anti-K2NiF4-type K4OBr2, (100) surface, t_film = 12.8 Å; SevenNet-0 (machine-learned potential); surface energy: 0.2 J/m2
In3Ga4AlN8 (indium gallium aluminum nitride) (Pm), Al_{Ga} (q = 0) defect (site 2 of 4), cell size N_atoms = 32; GW (G0W0 from r²SCAN); calculated widest gap near the Fermi level: 1.807 eV; calculated gap between filled and empty levels: 1.807 eV